{"formula": "nickel monoaluminide (NiAl)", "sg": "Pm-3m, No. 221", "case": "substitutional zinc on the aluminum site", "xc": "r2SCAN + defect scattering theory", "remark": "not checked against measurements", "specific residual resistivity (dilute limit) [μΩ cm per at.%]": 0.409}
{"formula": "iridium monosilicide (IrSi)", "sg": "Pnma, No. 62", "case": "unsupported nanowire of diameter 0.47 nm with its axis along [010], made, wire stoichiometry Ir2Si2, 4 atoms in the 1D unit cell", "xc": "RPBE on rescaled r2SCAN geometries", "remark": "not checked against measurements", "excess energy with respect to bulk at 0 K [eV per atom]": 1.405, "excess energy per unit nominal surface area at 0 K [J m⁻²]": 1.83}
{"formula": "OH-terminated α-cristobalite SiO2(101) with 4.9 single Si-OH groups per nm²", "case": "band of the antisymmetric deformation of CH3 bonded to Si (2 modes per cell) at the reacting site after the step O-H* + SiMe2(NMe2)2 → O-SiMe(NMe2)2* + CH4, simulation cell of 1.6 nm²", "xc": "rev-vdW-DF2", "remark": "such values missed their lab check in r2SCAN+rVV10; the product may have lower forms", "mean harmonic wavenumber weighted by IR intensity [cm⁻¹]": 1404}
{"formula": "bare Ru(0001)", "case": "reaction HfCl4 → HfCl3* + Cl* at a full inhibitor layer of benzaldehyde (bound by benzaldehyde → C7H5O* + ½ H2; 2.5 per nm²), 1.57 nm² cell, gas at 10 Pa", "xc": "transition-state theory on rev-vdW-DF2//r2SCAN+rVV10", "remark": "not checked against measurements; the inhibitors move aside, over an unknown barrier; the product can fall back, so it assumes a further step that takes 1 s; with estimated vibrations", "log10 of net reaction events per site per second at 150 °C, disregarding competing reactions": -6.6, "log10 of net reaction events per site per second at 250 °C, disregarding competing reactions": -7.9, "log10 of net reaction events per site per second at 350 °C, disregarding competing reactions": -8.7}